Calculations on the (110) surface of Mn-Zn compound MnZn (Pm-3m) (film 6.2 angstroms in thickness) with DFT-PBE yield a WF of 4.66 eV.
With revPBE, we obtain for a substitutional Si impurity at the In site (Si(In)) in scandium indium nitride (Sc2InN3) (P-3m1) (+3% equibiaxial strain in (0001) ∥ cubic {111}, replacing 1 in every 4) a computed largest energy gap near the Fermi level of 0.705 eV and a computed HOMO-LUMO energy gap ΔE_HL of 0.000 eV.
Calculations on Zn4CdSSe4 (Cm) with PBE0@PBE yield a computed largest energy gap near the Fermi level of 2.546 eV and a computed HOMO-LUMO energy gap ΔE_HL of 2.546 eV.
With DFT-r2SCAN, we obtain for a two-dimensional (2D) nanosheet of Zr2N2ClBr (R3m) (thickness of 2 layers) (remark: doubtful) an IP of 6.85 eV.